First-principles data

r2SCAN meta-GGA run on Ta2YN4 (Pnma) finished: bulk modulus = 244 GPa
r2SCAN+rVV10 run on Bi3Pb5 (Amm2), (120)-oriented surface finished: surface energy = 0.4 J/m²